Computed values

When one impact of a neutral 25 eV Cl atom on reconstructed β-Si₃N₄(0001) without any termination (along the surface normal, targeted 0.1 Å off the highest Si atom, path 0.10 Å from Si (0.6 Å below the top) and 1.66 Å from N (at the top), 0 K slab, depth zero at the host's highest atom, positive downward) is calculated with r²SCAN molecular dynamics (remark: one trajectory, not a mean), the distance from the projectile to the nearest atom at 0.8 fs is 3.57 Å, the distance from the projectile to the nearest atom at 6.1 fs is 3.03 Å, the distance from the projectile to the nearest atom at 11.5 fs is 2.50 Å, the distance from the projectile to the nearest atom at 16.8 fs is 1.85 Å, the distance from the projectile to the nearest atom at 22.3 fs is 1.41 Å and the distance from the projectile to the nearest atom at 29.6 fs is 1.94 Å.
We ran r²SCAN molecular dynamics on one impact of a neutral 25 eV Cl atom on fluorinated monoclinic HfO2(-111), with 18.3 F per nm² (incident along the normal, aimed at a point 0.1 Å from the highest Hf atom, on a line that passes 0.54 Å from F 1.8 Å above the top and 0.10 Å from Hf at the top, slab at 0 K, depths below the host's highest atom, negative above it) (remark: one trajectory, not a mean) and found that its distance from the projectile to the nearest atom at 35 fs is 2.09 Å, its distance from the projectile to the nearest atom at 48.3 fs is 2.15 Å, its distance from the projectile to the nearest atom at 79.5 fs is 2.59 Å, its distance from the projectile to the nearest atom at 123.1 fs is 2.33 Å, its distance from the projectile to the nearest atom at 149 fs is 2.34 Å and its distance from the projectile to the nearest atom at 221 fs is 2.34 Å.
When one impact of a neutral 25 eV Ar atom on bare TiN(100) slab (normal incidence, aimed 0.1 Å from the center of the widest gap in the top layer, impact parameters 1.40 and 1.58 Å to two top-layer N atoms, slab temperature 0 K, depth measured from the topmost host atom (negative above it)) is calculated with r²SCAN molecular dynamics (remark: one trajectory, not a mean), the distance from the projectile to the nearest atom at 37.1 fs is 1.84 Å, the distance from the projectile to the nearest atom at 78.8 fs is 2.42 Å, the distance from the projectile to the nearest atom at 101.3 fs is 2.70 Å, the distance from the projectile to the nearest atom at 118.1 fs is 2.80 Å, the distance from the projectile to the nearest atom at 149.3 fs is 3.44 Å and the distance from the projectile to the nearest atom at 163.5 fs is 4.08 Å.
When one impact of a neutral 25 eV Xe atom on Si(100)-(2×1), with one Cl on each dimer atom (incident along the normal, on a line that passes 1.91 Å from Si 1.2 Å below the top and 0.14 Å from Si 2.5 Å below the top, slab at 0 K, depths below the host's highest atom, negative above it) is calculated with r²SCAN molecular dynamics (remark: one trajectory, not a mean), the distance from the projectile to the nearest atom at 1.3 fs is 4.06 Å, the distance from the projectile to the nearest atom at 11.6 fs is 3.60 Å, the distance from the projectile to the nearest atom at 22.3 fs is 3.19 Å, the distance from the projectile to the nearest atom at 33.2 fs is 2.89 Å, the distance from the projectile to the nearest atom at 44.5 fs is 2.76 Å and the distance from the projectile to the nearest atom at 56.1 fs is 2.87 Å.